Calculated properties

compound; system; functional; remark; result
gaseous GeF(OH)3; name: fluorotrihydroxygermane; binary-encounter-Bethe (BEB) theory on G0W0 levels//ωB97X-D3(BJ); not checked against measurements; "electron-impact ionisation rate coefficient for Maxwellian electrons at kT = 2 eV 5.9e-17 m³/s; electron-impact ionisation rate coefficient for Maxwellian electrons at kT = 3 eV 7.8e-16 m³/s; electron-impact ionisation rate coefficient for Maxwellian electrons at kT = 5 eV 7.2e-15 m³/s; electron-impact ionisation rate coefficient for Maxwellian electrons at kT = 10 eV 4.9e-14 m³/s"
gaseous SiMe(NH2)3; name: triamino(methyl)silane; binary-encounter-Bethe (BEB) theory on G0W0 levels//ωB97X-D3(BJ); not checked against measurements; "electron-impact ionisation rate coefficient for Maxwellian electrons at kT = 2 eV 4.2e-16 m³/s; electron-impact ionisation rate coefficient for Maxwellian electrons at kT = 3 eV 3.3e-15 m³/s; electron-impact ionisation rate coefficient for Maxwellian electrons at kT = 5 eV 2.1e-14 m³/s; electron-impact ionisation rate coefficient for Maxwellian electrons at kT = 10 eV 1.1e-13 m³/s"
gaseous PMe2(tBu); name: (tert-butyl)dimethylphosphine; binary-encounter-Bethe (BEB) theory on G0W0 levels//ωB97X-D3(BJ); not checked against measurements; "electron-impact ionisation rate coefficient for Maxwellian electrons at kT = 2 eV 7e-16 m³/s; electron-impact ionisation rate coefficient for Maxwellian electrons at kT = 3 eV 5.1e-15 m³/s; electron-impact ionisation rate coefficient for Maxwellian electrons at kT = 5 eV 3.2e-14 m³/s; electron-impact ionisation rate coefficient for Maxwellian electrons at kT = 10 eV 1.6e-13 m³/s"
gaseous GeH3I; name: iodogermane; binary-encounter-Bethe (BEB) theory on G0W0 levels//ωB97X-D3(BJ); not checked against measurements; "electron-impact ionisation rate coefficient for Maxwellian electrons at kT = 2 eV 4.7e-16 m³/s; electron-impact ionisation rate coefficient for Maxwellian electrons at kT = 3 eV 3.5e-15 m³/s; electron-impact ionisation rate coefficient for Maxwellian electrons at kT = 5 eV 2.1e-14 m³/s; electron-impact ionisation rate coefficient for Maxwellian electrons at kT = 10 eV 9.2e-14 m³/s"
gaseous IrMeF3; name: trifluoro(methyl)iridium; binary-encounter-Bethe (BEB) theory on G0W0 levels//ωB97X-D3(BJ); "not checked against measurements; a ground state's spin is unsure"; "electron-impact ionisation rate coefficient for Maxwellian electrons at kT = 2 eV 1e-16 m³/s; electron-impact ionisation rate coefficient for Maxwellian electrons at kT = 3 eV 1.1e-15 m³/s; electron-impact ionisation rate coefficient for Maxwellian electrons at kT = 5 eV 9.8e-15 m³/s; electron-impact ionisation rate coefficient for Maxwellian electrons at kT = 10 eV 6.3e-14 m³/s"
gaseous POBr3; name: tribromooxophosphorus; binary-encounter-Bethe (BEB) theory on Hartree-Fock orbitals with an ωB97M-V threshold; not checked against measurements; electron-impact ionisation rate coefficient for Maxwellian electrons at kT = 2 eV 2.6e-16 m³/s
gaseous Si(CF3)Cl2; name: dichloro(trifluoromethyl)silicon; binary-encounter-Bethe (BEB) theory on G0W0 levels//ωB97X-D3(BJ); not checked against measurements; "electron-impact ionisation rate coefficient for Maxwellian electrons at kT = 2 eV 1.7e-16 m³/s; electron-impact ionisation rate coefficient for Maxwellian electrons at kT = 3 eV 1.7e-15 m³/s; electron-impact ionisation rate coefficient for Maxwellian electrons at kT = 5 eV 1.3e-14 m³/s; electron-impact ionisation rate coefficient for Maxwellian electrons at kT = 10 eV 8.1e-14 m³/s"
gaseous SiCl2(PMe3); name: dichloro(trimethylphosphine)silicon; binary-encounter-Bethe (BEB) theory on G0W0 levels//ωB97X-D3(BJ); not checked against measurements; "electron-impact ionisation rate coefficient for Maxwellian electrons at kT = 2 eV 1.1e-15 m³/s; electron-impact ionisation rate coefficient for Maxwellian electrons at kT = 3 eV 7.1e-15 m³/s; electron-impact ionisation rate coefficient for Maxwellian electrons at kT = 5 eV 4e-14 m³/s; electron-impact ionisation rate coefficient for Maxwellian electrons at kT = 10 eV 1.9e-13 m³/s"
gaseous PtCl(CO)2; name: dicarbonylchloroplatinum; binary-encounter-Bethe (BEB) theory on G0W0 levels//ωB97X-D3(BJ); not checked against measurements; "electron-impact ionisation rate coefficient for Maxwellian electrons at kT = 2 eV 4.5e-16 m³/s; electron-impact ionisation rate coefficient for Maxwellian electrons at kT = 3 eV 3.4e-15 m³/s; electron-impact ionisation rate coefficient for Maxwellian electrons at kT = 5 eV 2.1e-14 m³/s; electron-impact ionisation rate coefficient for Maxwellian electrons at kT = 10 eV 1.1e-13 m³/s"
gaseous V(OH)(OEt)3; name: triethoxo(hydroxo)vanadium; binary-encounter-Bethe (BEB) theory on G0W0 levels//ωB97X-D3(BJ); not checked against measurements; "electron-impact ionisation rate coefficient for Maxwellian electrons at kT = 2 eV 5.2e-16 m³/s; electron-impact ionisation rate coefficient for Maxwellian electrons at kT = 3 eV 4.6e-15 m³/s; electron-impact ionisation rate coefficient for Maxwellian electrons at kT = 5 eV 3.3e-14 m³/s; electron-impact ionisation rate coefficient for Maxwellian electrons at kT = 10 eV 1.8e-13 m³/s"
gaseous NEtMe; name: ethylmethylaminyl radical; binary-encounter-Bethe (BEB) theory on G0W0 levels//ωB97X-D3(BJ); not checked against measurements; "electron-impact ionisation rate coefficient for Maxwellian electrons at kT = 2 eV 2e-16 m³/s; electron-impact ionisation rate coefficient for Maxwellian electrons at kT = 3 eV 1.8e-15 m³/s; electron-impact ionisation rate coefficient for Maxwellian electrons at kT = 5 eV 1.3e-14 m³/s; electron-impact ionisation rate coefficient for Maxwellian electrons at kT = 10 eV 7.2e-14 m³/s"
gaseous Hf(OMe)2; name: dimethoxohafnium; binary-encounter-Bethe (BEB) theory on G0W0 levels//ωB97X-D3(BJ); not checked against measurements; "electron-impact ionisation rate coefficient for Maxwellian electrons at kT = 2 eV 2e-15 m³/s; electron-impact ionisation rate coefficient for Maxwellian electrons at kT = 3 eV 8.8e-15 m³/s; electron-impact ionisation rate coefficient for Maxwellian electrons at kT = 5 eV 3.6e-14 m³/s; electron-impact ionisation rate coefficient for Maxwellian electrons at kT = 10 eV 1.3e-13 m³/s"
gaseous SnEt2; name: diethyltin; binary-encounter-Bethe (BEB) theory on G0W0 levels//ωB97X-D3(BJ); not checked against measurements; "electron-impact ionisation rate coefficient for Maxwellian electrons at kT = 2 eV 1e-15 m³/s; electron-impact ionisation rate coefficient for Maxwellian electrons at kT = 3 eV 6.1e-15 m³/s; electron-impact ionisation rate coefficient for Maxwellian electrons at kT = 5 eV 3.2e-14 m³/s; electron-impact ionisation rate coefficient for Maxwellian electrons at kT = 10 eV 1.4e-13 m³/s"
gaseous GeMe2(SiH3); name: dimethyl(silyl)germanium; binary-encounter-Bethe (BEB) theory on G0W0 levels//ωB97X-D3(BJ); not checked against measurements; "electron-impact ionisation rate coefficient for Maxwellian electrons at kT = 2 eV 7.8e-16 m³/s; electron-impact ionisation rate coefficient for Maxwellian electrons at kT = 3 eV 5e-15 m³/s; electron-impact ionisation rate coefficient for Maxwellian electrons at kT = 5 eV 2.7e-14 m³/s; electron-impact ionisation rate coefficient for Maxwellian electrons at kT = 10 eV 1.3e-13 m³/s"
gaseous GaCl2I; name: dichloroiodogallium; binary-encounter-Bethe (BEB) theory on G0W0 levels//ωB97X-D3(BJ); not checked against measurements; "electron-impact ionisation rate coefficient for Maxwellian electrons at kT = 2 eV 3.8e-16 m³/s; electron-impact ionisation rate coefficient for Maxwellian electrons at kT = 3 eV 3.4e-15 m³/s; electron-impact ionisation rate coefficient for Maxwellian electrons at kT = 5 eV 2.2e-14 m³/s; electron-impact ionisation rate coefficient for Maxwellian electrons at kT = 10 eV 1.1e-13 m³/s"
gaseous Se(vinyl)2; name: divinylselenium; binary-encounter-Bethe (BEB) theory on G0W0 levels//ωB97X-D3(BJ); not checked against measurements; "electron-impact ionisation rate coefficient for Maxwellian electrons at kT = 2 eV 7.1e-16 m³/s; electron-impact ionisation rate coefficient for Maxwellian electrons at kT = 3 eV 4.6e-15 m³/s; electron-impact ionisation rate coefficient for Maxwellian electrons at kT = 5 eV 2.5e-14 m³/s; electron-impact ionisation rate coefficient for Maxwellian electrons at kT = 10 eV 1.2e-13 m³/s"
gaseous TeMe(NHMe); name: methyl(methylamido)tellurium; binary-encounter-Bethe (BEB) theory on G0W0 levels//ωB97X-D3(BJ); not checked against measurements; "electron-impact ionisation rate coefficient for Maxwellian electrons at kT = 2 eV 1e-15 m³/s; electron-impact ionisation rate coefficient for Maxwellian electrons at kT = 3 eV 5.9e-15 m³/s; electron-impact ionisation rate coefficient for Maxwellian electrons at kT = 5 eV 2.9e-14 m³/s; electron-impact ionisation rate coefficient for Maxwellian electrons at kT = 10 eV 1.2e-13 m³/s"
gaseous SiMe3(nBu); name: butyltrimethylsilane; binary-encounter-Bethe (BEB) theory on G0W0 levels//ωB97X-D3(BJ); not checked against measurements; "electron-impact ionisation rate coefficient for Maxwellian electrons at kT = 2 eV 4.6e-16 m³/s; electron-impact ionisation rate coefficient for Maxwellian electrons at kT = 3 eV 4.4e-15 m³/s; electron-impact ionisation rate coefficient for Maxwellian electrons at kT = 5 eV 3.2e-14 m³/s; electron-impact ionisation rate coefficient for Maxwellian electrons at kT = 10 eV 1.7e-13 m³/s"
gaseous (COF)2; name: oxalyl fluoride; binary-encounter-Bethe (BEB) theory on G0W0 levels//ωB97X-D3(BJ); not checked against measurements; "electron-impact ionisation rate coefficient for Maxwellian electrons at kT = 2 eV 2.6e-17 m³/s; electron-impact ionisation rate coefficient for Maxwellian electrons at kT = 3 eV 3.9e-16 m³/s; electron-impact ionisation rate coefficient for Maxwellian electrons at kT = 5 eV 4.2e-15 m³/s; electron-impact ionisation rate coefficient for Maxwellian electrons at kT = 10 eV 3.3e-14 m³/s"
gaseous InCl3(CO); name: carbonyltrichloroindium; binary-encounter-Bethe (BEB) theory on G0W0 levels//ωB97X-D3(BJ); not checked against measurements; "electron-impact ionisation rate coefficient for Maxwellian electrons at kT = 2 eV 2.8e-16 m³/s; electron-impact ionisation rate coefficient for Maxwellian electrons at kT = 3 eV 2.8e-15 m³/s; electron-impact ionisation rate coefficient for Maxwellian electrons at kT = 5 eV 2e-14 m³/s; electron-impact ionisation rate coefficient for Maxwellian electrons at kT = 10 eV 1.1e-13 m³/s"
gaseous [CuCl]2; name: copper monochloride dimer; binary-encounter-Bethe (BEB) theory on G0W0 levels//ωB97X-D3(BJ); not checked against measurements; "electron-impact ionisation rate coefficient for Maxwellian electrons at kT = 2 eV 3.5e-16 m³/s; electron-impact ionisation rate coefficient for Maxwellian electrons at kT = 3 eV 2.7e-15 m³/s; electron-impact ionisation rate coefficient for Maxwellian electrons at kT = 5 eV 1.7e-14 m³/s; electron-impact ionisation rate coefficient for Maxwellian electrons at kT = 10 eV 8.5e-14 m³/s"
gaseous CrI3; name: chromium triiodide; binary-encounter-Bethe (BEB) theory on Hartree-Fock orbitals with an ωB97M-V threshold; "not checked against measurements; its ionization threshold is unsure"; "electron-impact ionisation rate coefficient for Maxwellian electrons at kT = 2 eV 7.8e-16 m³/s; electron-impact ionisation rate coefficient for Maxwellian electrons at kT = 3 eV 6e-15 m³/s"
gaseous AlMe2(OPh); name: dimethyl(phenoxo)aluminium; binary-encounter-Bethe (BEB) theory on G0W0 levels//ωB97X-D3(BJ); not checked against measurements; "electron-impact ionisation rate coefficient for Maxwellian electrons at kT = 2 eV 8.3e-16 m³/s; electron-impact ionisation rate coefficient for Maxwellian electrons at kT = 3 eV 6e-15 m³/s; electron-impact ionisation rate coefficient for Maxwellian electrons at kT = 5 eV 3.6e-14 m³/s; electron-impact ionisation rate coefficient for Maxwellian electrons at kT = 10 eV 1.8e-13 m³/s"
gaseous TaO(OH)3; name: trihydroxooxotantalum; binary-encounter-Bethe (BEB) theory on G0W0 levels//ωB97X-D3(BJ); not checked against measurements; "electron-impact ionisation rate coefficient for Maxwellian electrons at kT = 2 eV 1.5e-16 m³/s; electron-impact ionisation rate coefficient for Maxwellian electrons at kT = 3 eV 1.6e-15 m³/s; electron-impact ionisation rate coefficient for Maxwellian electrons at kT = 5 eV 1.2e-14 m³/s; electron-impact ionisation rate coefficient for Maxwellian electrons at kT = 10 eV 7.1e-14 m³/s"